Computed values

Calculations on BiEu$_2$Rb$_2$Sb (P4mm, #99) with r2SCAN+rVV10 yield an electron effective mass m$_n$* (density of states) of 0.61 m_e, a conduction band effective density of states N$_c$ at room temperature of 1.2e+19 cm⁻³, an energy distance to the next-lowest conduction band with the same spin orientation of 0.04 eV, a ΔE from CBM to opposite-spin CBM of 0.17 eV, a m$_h$* of 50 m_e and a density of states effective mass of holes of 39 m_e.

With HSE06, we obtain for AgO$_4$P (C2/c, #15) a computed E$_g$^dir of 2.38 eV and a computed band gap with SOC of 2.39 eV.